DFT results

At the MACE-MPA-0 (machine-learned potential) level, the (001) surface of LaVO4 in I41/a (5.9 Å film) shows a surface formation energy of 0.7 J m-2.
At the WC level, a (11-20)-oriented hexagonal KSrSb surface in P6₃/mmc, hexagonal (film thickness 11.5 Å) shows a valence band maximum below the vacuum level of 2.8 eV.
At the HSE06 hybrid DFT level, a (110)-oriented cubic MgSc₂Ir surface in Fm-3m, cubic (film thickness 4.7 Å) shows a near-Fermi-level density of states (DOS, window half-width ≈ 0.2 eV) of 0.884 states/eV per atom.
At the rev-vdW-DF2 level, tetragonal BeSnSb₂ in I-42d, tetragonal (remark: doubtful: the gap is so narrow that the bands may be crossed or inverted) shows a theoretical lowest direct band-gap energy E_dir of 0.313 eV.
According to DFT (PBEsol), the (100) surface of Cu3In in I4/mmm (3.8 Å film) has a surface formation energy of 1.3 J m-2.
At the mTASK level, the (100) surface of FePtNi2 in I-4m2 (7.3 Å film) shows a vacuum work function of 4.2 eV.
At the N12 level, cubic Sc₆Al₂N in Fm-3m, cubic shows a formation energy from the elements of -0.7 eV atom⁻¹.
At the DFT (PBEsol) level, a neutral W-site vacancy (6-fold site) in monoclinic TaW₂MoAs₆ in Cm, monoclinic (simulation box of 30 atoms) shows a near-Fermi-level density of states (DOS, window half-width ≈ 0.4 eV) of 0.418 states/eV per atom.